Zr(C2O4)(OH)2 [C2/c], (10-1) surface, ending in O over H, from the bulk band edges by r²SCAN -> E_vac − E_VBM 7.24 eV
Ba3W2O9 [R-3c, No. 167], (01-12)-oriented surface, O-terminated, with BaO beneath, from the bulk band edges by HSE06 -> E_vac − E_VBM 7.11 eV
elpasolite-type (NH4)2NaInF6, (1 1 0)-oriented surface, terminated by 2 F, with 2 H beneath, from the bulk band edges by r²SCAN -> E_vac − E_VBM 8.90 eV
BiAlO4 [Cmmm, No. 65], (3 3 1)-oriented surface, O-terminated, with BiAlO2 beneath, from the bulk band edges by HSE06 -> E_vac − E_VBM 8.66 eV
Na4Fe2O5 [P21/c], (001) surface, ending in 2 Na over 2 O, from the bulk band edges by HSE06 -> E_vac − E_VBM 4.63 eV
pyroxene-type BiGaO3, (0 0 1)-oriented surface, terminated by a half-occupied layer of O, with Ga beneath, from the bulk band edges by HSE06 -> E_vac − E_VBM 7.08 eV
CaWF5 [C2/c, No. 15], (1 1 -1)-oriented surface, terminated by a half-occupied layer of W, with 2 F beneath, from the bulk band edges by r²SCAN+U -> E_vac − E_VBM 5.72 eV
AgInCr4Se8 [F-43m, No. 216], (1 1 0)-oriented surface, terminated by a half-occupied layer of Se, with AgInCr2Se4 beneath, from the bulk band edges by HSE06 -> E_vac − E_VBM 5.92 eV
BiOS [I4/mmm, No. 139], (1 0 3)-oriented surface, O-terminated, with S beneath, from the bulk band edges by r²SCAN+rVV10 -> E_vac − E_VBM 5.15 eV
Cu2Ga2Te3Se [C2, No. 5], (1 1 -1)-oriented surface, CuGaTeSe-terminated, with CuTe beneath, from the bulk band edges by r²SCAN+rVV10 -> E_vac − E_VBM 4.81 eV
double perovskite Ba2MgWO6, (1 1 1)-oriented surface, terminated by a half-occupied layer of Mg, with BaO3 beneath, from the bulk band edges by HSE06 -> E_vac − E_VBM 4.87 eV
B3 AlSb, (1 1 0)-oriented surface, AlSb-terminated, with AlSb beneath, from the bulk band edges by r²SCAN+rVV10 -> E_vac − E_VBM 5.06 eV [measured: ionisation energy 5.22 eV (single crystal, (110) face, 2e+17 carriers per cm³, 300 K, p-type, photoemission threshold)]
RbNTeO3F4 [P-1, No. 2], (0 1 0)-oriented surface, F-terminated, with F and O beneath, from the bulk band edges by HSE06 -> E_vac − E_VBM 8.50 eV
KErTe2 [R-3m, No. 166], (10-14)-oriented surface, Te-terminated, with KEr beneath, from the bulk band edges by HSE06 (remark: 4f levels left out) -> E_vac − E_VBM 4.85 eV
Ba7Zr(BO3)6 [R-3], (10-11) surface, ending in BO over O, from the bulk band edges by HSE06 -> E_vac − E_VBM 6.68 eV
MoN2 [P63/mmc, No. 194], (10-12)-oriented surface, MoN2-terminated, with MoN2 beneath, from the bulk band edges by r²SCAN -> E_vac − E_VBM 5.03 eV
SrV4O9 [P4/n], (001) surface, ending in Sr over 4 O and 4 V, from the bulk band edges by HSE06 -> E_vac − E_VBM 4.71 eV
Ba2LaTaO6 [C2/m, No. 12], (1 1 -1)-oriented surface, O-terminated, with LaTaO2 beneath, from the bulk band edges by r²SCAN -> E_vac − E_VBM 5.27 eV
Sr2ZnGe2O7 melilite, (1 0 0)-oriented surface, terminated by a half-occupied layer of ZnO, with O beneath, from the bulk band edges by r²SCAN -> E_vac − E_VBM 6.46 eV
MgGa2O4 [P4122], (100) surface, ending in half a plane of Ga2O4 over MgGa3O4, from the bulk band edges by HSE06 -> E_vac − E_VBM 8.56 eV
zinc-blende Ge0.5Si0.5, (1 0 0)-oriented surface, Ge-terminated, with Si beneath, from the bulk band edges by r²SCAN -> E_vac − E_VBM 4.87 eV
SrCaCu2As2 [P-3m1, No. 164], (0001)-oriented surface, terminated by a half-occupied layer of Ca, with CuAs beneath, from the bulk band edges by HSE06 (remark: The ionisation energy lies outside the usual range, so it may be wrong) -> E_vac − E_VBM 1.32 eV
RuSi2 [Cmce], (001) surface, ending in half a plane of Si over Ru, from the bulk band edges by HSE06 -> E_vac − E_VBM 4.50 eV
LaAsO3 [P21/m, No. 11], (1 1 -1)-oriented surface, O-terminated, with AsO beneath, from the bulk band edges by HSE06 -> E_vac − E_VBM 6.07 eV
Ca4CoO6 [R-3c], (11-20) surface, ending in 2 Ca over 2 O, from the bulk band edges by r²SCAN+U -> E_vac − E_VBM 4.32 eV
Be2GeSiAs4 [I-4], (001) surface, ending in half a plane of As over BeSi, from the bulk band edges by r²SCAN -> E_vac − E_VBM 5.52 eV
KAu(SO4)2 [C2/c, No. 15], (1 1 0)-oriented surface, K-terminated, with 2 O beneath, from the bulk band edges by HSE06 -> E_vac − E_VBM 7.30 eV
ZnInGaTe3S [P1, No. 1], (0 0 1)-oriented surface, terminated by a half-occupied layer of Ga, with 2 Te beneath, from the bulk band edges by r²SCAN+rVV10 -> E_vac − E_VBM 5.20 eV
LN-type ZnTiO3, (11-20)-oriented surface, terminated by 2 O, with O beneath, from the bulk band edges by r²SCAN -> E_vac − E_VBM 7.35 eV
SrGe2 [Pnma, No. 62], (1 0 0)-oriented surface, Sr-terminated, with Ge beneath, from the bulk band edges by r²SCAN -> E_vac − E_VBM 3.45 eV
Zn4P6N12Te [I-43m, No. 217], (1 0 0)-oriented surface, terminated by a half-occupied layer of P, with 2 Zn beneath, from the bulk band edges by HSE06 -> E_vac − E_VBM 6.89 eV
NaNbN2 [R-3m], (10-17) surface, ending in half a plane of Na over N, from the bulk band edges by HSE06 -> E_vac − E_VBM 3.64 eV